Computed values

ωB97X-D3(BJ) run on gaseous La(OAc)3⁺, doublet, rearranged, cation of: tris(acetato)lanthanum finished: Hirshfeld charge on the La atom = 1.12 e, Hirshfeld spin population on the La atom = 0.00